{"formula": "CdZnTe2 (cadmium zinc telluride)", "sg": "C2/m", "xc": "r2SCAN", "theoretical density [g/cm3]": 6.74, "decomposition energy (negative if stable) [meV per atom]": 253, "cohesive energy [eV atom⁻¹]": 2.09}
{"formula": "La-In-Bi compound La2In3Bi3", "sg": "Pmmm", "xc": "r2SCAN+rVV10", "theoretical density [g/cm3]": 8.98, "decomposition energy (negative if stable) [meV per atom]": 24, "cohesive energy [eV atom⁻¹]": 3.64, "electronic density of states at the Fermi level N(EF) [per eV per atom]": 0.45}
{"formula": "Pd3Sb2P", "sg": "Cmc21", "xc": "r2SCAN", "theoretical density [g/cm3]": 8.79, "decomposition energy (negative if stable) [meV per atom]": 69, "cohesive energy [eV atom⁻¹]": 3.85, "electronic density of states at the Fermi level N(EF) [per eV per atom]": 0.42}
{"formula": "Ni6SnSi (nickel tin silicide)", "sg": "P4/mmm", "xc": "r2SCAN", "theoretical density [g/cm3]": 9.03, "decomposition energy (negative if stable) [meV per atom]": 15, "cohesive energy [eV atom⁻¹]": 4.75, "electronic density of states at the Fermi level N(EF) [per eV per atom]": 0.48}
{"formula": "Sc4C2Cl5", "sg": "C2/m", "xc": "r2SCAN+rVV10", "theoretical density [g/cm3]": 3.04, "decomposition energy (negative if stable) [meV per atom]": 105, "cohesive energy [eV atom⁻¹]": 5.38, "electronic density of states at the Fermi level N(EF) [per eV per atom]": 0.17}
{"formula": "Li2SbF5", "sg": "Cm", "xc": "r2SCAN", "theoretical density [g/cm3]": 3.48, "decomposition energy (negative if stable) [meV per atom]": 24, "cohesive energy [eV atom⁻¹]": 4.07}
{"formula": "Bi2TiO5 (bismuth titanium oxide)", "sg": "Cmc21", "xc": "PBEsol", "theoretical density [g/cm3]": 7.51, "decomposition energy (negative if stable) [meV per atom]": 19}
{"formula": "PbSi3", "sg": "P-4m2", "xc": "r2SCAN", "theoretical density [g/cm3]": 4.97, "decomposition energy (negative if stable) [meV per atom]": 286, "cohesive energy [eV atom⁻¹]": 3.92, "electronic density of states at the Fermi level N(EF) [per eV per atom]": 0.04}
{"formula": "cubic Laves phase YIr2", "xc": "r2SCAN", "theoretical density [g/cm3]": 14.68, "decomposition energy (negative if stable) [meV per atom]": -151, "cohesive energy [eV atom⁻¹]": 7.00, "electronic density of states at the Fermi level N(EF) [per eV per atom]": 0.52}
{"formula": "Cd2AlSbTe2", "sg": "P3m1", "xc": "r2SCAN+rVV10", "theoretical density [g/cm3]": 5.34, "cohesive energy [eV atom⁻¹]": 2.76}
{"formula": "Mn2Pt5Ge", "sg": "Cmmm", "xc": "r2SCAN", "theoretical density [g/cm3]": 16.06, "decomposition energy (negative if stable) [meV per atom]": -1, "cohesive energy [eV atom⁻¹]": 5.42, "electronic density of states at the Fermi level N(EF) [per eV per atom]": 0.18}
{"formula": "Sc-Zr-Co compound Sc5ZrCo4", "sg": "P4/mmm", "xc": "r2SCAN", "theoretical density [g/cm3]": 5.33, "decomposition energy (negative if stable) [meV per atom]": 35, "cohesive energy [eV atom⁻¹]": 4.70, "electronic density of states at the Fermi level N(EF) [per eV per atom]": 0.49}
{"formula": "defect chalcopyrite ZnGa2Te4", "sg": "I-4", "measured": "density 5.67 g/cm³ (defect chalcopyrite, structure assignment uncertain)", "xc": "r2SCAN+rVV10", "theoretical density [g/cm3]": 5.64, "decomposition energy (negative if stable) [meV per atom]": -17, "cohesive energy [eV atom⁻¹]": 2.98}
{"formula": "Sr5ZrTi4O15 (strontium zirconium titanium oxide)", "sg": "R-3m", "xc": "r2SCAN", "theoretical density [g/cm3]": 5.16, "decomposition energy (negative if stable) [meV per atom]": 15, "cohesive energy [eV atom⁻¹]": 6.50}
{"formula": "SrOs2B2 (strontium osmium boride)", "sg": "I4/mmm", "xc": "r2SCAN", "theoretical density [g/cm3]": 9.52, "decomposition energy (negative if stable) [meV per atom]": 4, "cohesive energy [eV atom⁻¹]": 6.35, "electronic density of states at the Fermi level N(EF) [per eV per atom]": 0.64}
{"formula": "Te17Se12", "sg": "P1", "xc": "r2SCAN+rVV10", "theoretical density [g/cm3]": 5.14, "decomposition energy (negative if stable) [meV per atom]": 124, "cohesive energy [eV atom⁻¹]": 2.48}